[r²SCAN+rVV10] Cd4GeSe6 (Cc): heat of formation = -0.61 eV atom⁻¹
[r²SCAN+rVV10] BaYAgTe3 (Cmcm): heat of formation = -1.49 eV atom⁻¹
[r²SCAN] As4 Ti1 W4 (I4/m): heat of formation = -0.22 eV atom⁻¹
[r²SCAN] Eu1 Ge2 Ni1 (Cmcm): heat of formation = -0.66 eV atom⁻¹
[r²SCAN] Ca1 Nd1 Ni2 (P3m1): heat of formation = -0.20 eV atom⁻¹
[PBE] B4 Ca1 Ti1 (P6/mmm): heat of formation = -0.60 eV atom⁻¹
[r²SCAN+rVV10] Ag1 Br3 Zn1 (C222): heat of formation = -0.75 eV atom⁻¹
[r²SCAN] Al2 Be3 Ni1 (R3̄m): heat of formation = -0.30 eV atom⁻¹